DFT results

1. zirconium trisulfide (Cmcm), p-type carriers: r2SCAN + spin-orbit coupling (remark: The undoped crystal's own electrons and holes change the coefficient by 10 μV/K or more up to 10¹⁸ per cm³ at 900 K, and the second set's often at heavier doping and lower temperature too. Those values hang on the gap, and on giving electrons and holes the same relaxation time. r2SCAN usually makes a gap too narrow. HSE06 gives these bands a gap of 1.82 eV) maximum power factor divided by relaxation time at 300 K 7.9 ×10¹⁰ W/(m K² s), maximum power factor divided by relaxation time at 600 K 25 ×10¹⁰ W/(m K² s), maximum power factor divided by relaxation time at 900 K 41 ×10¹⁰ W/(m K² s)
2. O4SeTe (Cc): r²SCAN first moment of the normalized tellurium partial phonon density of states 170 cm-1, first moment of the normalized selenium partial phonon density of states 245 cm-1, first moment of the normalized oxygen partial phonon density of states 399 cm-1
3. natrolite (Na2Al2Si3O10·2H2O): HSE06 high-frequency dielectric constant ε∞ 2.16, index of refraction 1.47, refractive index anisotropy (Δn) 0.012, reflectance in the transparent region below the gap 0.036, optical polarizability 18.6 Å³ per formula unit; vs expt.: refractive index 1.48 (natrolite, at 589 nm), size of the birefringence 0.012 (natrolite, single crystal, at 589 nm)
4. SrYPt2As2 (P63/mmc): PBEsol + spin-orbit coupling Drude plasma frequency in the a direction 4.3 eV, c-axis plasma frequency 1.9 eV
5. Fe3H6O14S2Tl (R-3m): r2SCAN+U highest phonon frequency ω_max 3641 cm-1, highest zone-centre LO frequency 3641 cm-1, average phonon frequency ⟨ω⟩ 717 cm-1, ΘD from the first moment of the phonon DOS 1376 K, widest phononic band gap 2368 cm-1, zero-point vibrational energy 133.4 meV per atom
6. AuAlCr4S8 (F-43m): r²SCAN square root of the per-axis mean-square displacement (MSD) of Au at 0 K 0.040 angstrom, square root of the per-axis mean-square displacement (MSD) of Al at 0 K 0.050 angstrom, square root of the per-axis mean-square displacement (MSD) of Cr at 0 K 0.042 angstrom, square root of the per-axis mean-square displacement (MSD) of S at 0 K 0.047 angstrom
7. Cr3Si-type Mo3Pt, platinum 4f core state, reference: platinum, in space group 225: r²SCAN binding energy EB (EF = 0) 72.08 eV, XPS binding energy shift 1.01 eV, initial-state contribution to the core-level shift 0.66 eV, core-hole screening contribution to the binding energy shift 0.35 eV
8. BaLa2S5Zn (I4/mcm), temp. 300 K: r²SCAN lattice thermal conductivity κL in the a direction 1.4 W/m·K, κL,b 1.4 W/m·K, κL along c 1.4 W/m·K
9. B2GeNiO6 (R-3), temp. 600 K: r2SCAN+U median phonon MFP for thermal transport 23 nm, median vg (heat carriers) 4.6 km s⁻¹, median phonon lifetime (heat-carrying modes) 5.1 ps
10. MgO4Te (P2/c), temp. 300 K: r²SCAN median phonon MFP for thermal transport 59 nm, median vg (heat carriers) 3.5 km s⁻¹, median phonon lifetime (heat-carrying modes) 13 ps
11. MgS3Zn2 (Cmc21): r²SCAN maximum longitudinal piezoelectric coefficient e33* 0.35 C m⁻², longitudinal piezoelectric d constant maximised over direction 4.5 pC/N, max. piezo charge constant d (shear mode) 6.7 pC/N, absolute hydrostatic piezoelectric constant dh 0.3 pC/N, maximum longitudinal piezoelectric voltage coefficient g33* 60.9 mV m/N, max. thickness-mode k² 1.3 %
12. Ca5O6Sr (C2/m), n-type carriers: HSE06 + spin-orbit coupling Seebeck coefficient (1e+18 cm⁻³ doping, 600 K) -614 uV/K, Seebeck coefficient (1e+19 cm⁻³ doping, 600 K) -416 uV/K, Seebeck coefficient (1e+20 cm⁻³ doping, 600 K) -225 uV/K, Seebeck coefficient (1e+21 cm⁻³ doping, 600 K) -73 uV/K